Simulation summary

PET-MAD-S 1.6 (machine-learned potential) run on Ti2TaAl3 (space group Cmmm) finished: bulk modulus B = 121 GPa
PBEsol run on SrCa3Pt4Ga2 (space group C2) finished: bulk modulus B = 85 GPa
SG4 run on Al4NP3 (space group P-4m2) finished: bulk modulus B = 104 GPa
PET-OMat-S (machine-learned potential) run on Ta2RuNi (space group P4/mmm) finished: bulk modulus B = 223 GPa